Calculated properties

DFT (LDA) gives Ga$_{4}$As$_{3}$P (space group #8) (under biaxial strain of -3% in the (001) plane) a hole mass (harmonic mean over directions) of 0.151 m_e, an energy relative to the unstrained cell of 19.28 meV/atom and a mean in-plane stress, positive in tension of -4.960 GPa.
PET-OMAD-S (machine-learned potential) predicts that TiSiC$_{2}$ (space group #46) has a volume of 11.6 Å³/atom.
DFT (r2SCAN) gives spinel Co$_{2}$TiO$_{4}$ (space group #227) (remark: doubtful: it includes the strain energy of another functional's geometry) a formation energy of -2.06 eV/atom. In experiments on it, the formation enthalpy is -1447 kJ/mol (298 K).
GFN1-xTB (tight binding) predicts that Ge$_{2}$Si (space group #12) (under biaxial strain of -0.5% in the (001) plane) has a volume of 23.4 Å³/atom.
DFT-PBEsol predicts that ScGaAl2Sb4 (space group Cm) (remark: doubtful: it includes the strain energy of another functional's geometry) has a formation energy of -0.15 eV/atom.
LAK gives Cr$_{2}$NbN$_{3}$ (space group #71) a density of states within about 0.2 eV of the Fermi level of 0.238 states/eV per atom, a spin polarisation near the Fermi level of -11.40 % and a largest spin moment on one atom of 2.618 μB.
rev-vdW-DF2 gives AlB$_{5}$P$_{6}$ (space group #38) a density of states within about 0.4 eV of the Fermi level of 0.063 states/eV per atom.
MS2 predicts that wurtzite AlAs has an energy relative to the P63/mmc structure of -283.0 meV/atom.
PET-OMAD-S (machine-learned potential) gives cadmoselite (CdSe) (under biaxial strain of -1.2% in the (0001) plane) a lowest optical phonon at the zone centre (negative if imaginary) of 31.32 cm⁻¹.
PET-MAD-S 1.6 (machine-learned potential) gives ZrTiPd$_{2}$Sn$_{2}$ (space group #115) (remark: without LO-TO splitting) a highest zone-center phonon of 221 cm-1.
DFT-PBEsol gives BaTiO2S (space group P4/mmm) (at 5 GPa) a lattice constant a of 4.044 Å, a lattice constant c of 4.678 Å, a density of 5.410 g/cm³, a mean distance to the nearest neighbour of 2.253 Å, a shortest distance from O to its first shell of neighbours of 2.022 Å and a longest distance from O to its first shell of neighbours of 2.022 Å.
MACE-MPA-0 (machine-learned potential) predicts that InBP$_{2}$ (space group #156) has a volume of 18.3 Å³/atom.